Computed values

tetragonal La2YPd9 (space group P4/mmm, no. 123) by r2SCAN → colour CIELAB (L*) 76, colour CIELAB (a*) 1, colour CIELAB (b*) -3, colour CIELAB (C*) 3